First-principles data

YRh₂Ga₂(1 0 0) [P4/nmm, tetragonal], 4.2 Å film; HISS (remark: doubtful: it includes the strain energy of another functional's geometry); surface energy 1.5 J/m2
Ti₆MoCo₅(0 1 0) [Cmmm, orthorhombic], 18.8 Å film; EAM (force field); surface energy 1.6 J/m2
PdAu₂Al₆(1 0 0) [Immm, orthorhombic], 8.5 Å film; LDA (remark: doubtful: it includes the strain energy of another functional's geometry); surface energy 1.4 J/m2
MgCd3SSe3 [Cm], (010) surface, 10.6 Å film; HSEsol (remark: doubtful: it includes the strain energy of another functional's geometry); surface energy 0.4 J/m2